{"formula": "LiSr3IrO6", "sg": "R-3c", "case": "ε_biax = +1% in the (0001) plane", "xc": "GGA-PBEsol", "magnetization M [μB/atom]": 0.18}
{"formula": "VAsCl", "sg": "Amm2", "case": "-4.5% biaxial strain in the (100) plane, other dimensions held", "xc": "PBE+D3(BJ)", "remark": "doubtful: the cell may not be fully relaxed", "magnetization M [μB/atom]": 0.00}
{"formula": "Rb2TlFeF6", "sg": "Fm-3m", "xc": "PBE+U", "magnetization M [μB/atom]": 0.00}
{"formula": "FeNi3B4", "sg": "Pm", "case": "under +1.8% shear between [010] and [001]", "xc": "GGA-PBE", "magnetization M [μB/atom]": 0.11}
{"formula": "Lu5Cr2In2Al2", "sg": "Pbam", "xc": "GGA-PBE", "magnetization M [μB/atom]": 0.59}
{"formula": "CdCoF4", "sg": "Cmmm", "case": "AFM, alternating (001) planes", "xc": "GGA-PBEsol", "magnetization M [μB/atom]": 0.00}
{"formula": "FeGa", "sg": "Pm-3m", "case": "lattice fixed to that of RuGa", "xc": "GGA-PBEsol", "magnetization M [μB/atom]": 0.88}
{"formula": "CoCu", "sg": "Cmmm", "xc": "WC", "magnetization M [μB/atom]": 0.82}
{"formula": "NiO", "sg": "Fm-3m", "case": "+0.75% biaxial strain in the (001) plane", "xc": "LDA (VWN)", "remark": "not the ground state", "magnetization M [μB/atom]": 0.00}
{"formula": "Hf3Ti2Ga3", "sg": "P6_3/mcm", "xc": "r²SCAN", "magnetization M [μB/atom]": 0.21}
{"formula": "VAsI", "case": "nanosheet", "xc": "LDA", "magnetization M [μB/atom]": 0.33}
{"formula": "Co7Ni", "sg": "Pmm2", "case": "ε_biax = -0.75% in the (001) plane", "xc": "r²SCAN", "magnetization M [μB/atom]": 1.62}